First-principles data

trigonal DyAl3Cl12 in P3_112 by r²SCAN+rVV10 → electron density of states mass 12 m_e, effective density of conduction states at 300 K 1.1e+21 per cm³, distance to the next conduction band 0.00 eV, hole mass 39 m_e, hole density of states mass 14 m_e, effective density of valence states at 300 K 1.3e+21 per cm³
monoclinic CrBr2·2H2O in C2/m by r²SCAN+U+rVV10 → electron density of states mass 0.80 m_e, effective density of conduction states at 300 K 1.8e+19 per cm³, distance to the next conduction band of its spin 3.35 eV, distance to the conduction bottom of the other spin 1.62 eV, hole mass 2.3 m_e, hole density of states mass 2.8 m_e